amorphous Ta80Hf14Al6 oxide / r2SCAN+rVV10 (remark: a learned potential made the glass) / specific heat capacity in the harmonic approximation at 500 K: 0.352 J/g·K / specific heat capacity in the harmonic approximation at 600 K: 0.366 J/g·K
melt-quenched amorphous Ge33Se30S37 (at.%) / r2SCAN+rVV10 (remark: a learned potential made the glass) / specific heat capacity in the harmonic approximation at 500 K: 0.404 J/g·K / specific heat capacity in the harmonic approximation at 600 K: 0.408 J/g·K